Compound  Case  Method  Adsorption energy of whole CH4 in r2SCAN [eV]
Rh (elemental rhodium)  (111) face  r2SCAN  -0.08